Calculated properties

formula	case	functional	remark	thermodynamic charge-transition level ε(0/-1) below the conduction-band minimum of 4H-SiC [eV]	(0/-1) charge transition level above the VBM of amorphous Al2O3 [eV]	trap depth below the conduction band of amorphous Al2O3, 0/-1 transition [eV]
substitutional C on the Si site near the Al2O3/4H-SiC(0001) interface	0.6 Å into the 4H-SiC from interface 2, the C face, (000-1), of 4H-SiC against Al2O3, at a site bonded to 4 C	HSE06	one site in one model; a metastable level; includes a wider rearrangement of the stack; this method missed its lab check	1.74	3.86	1.58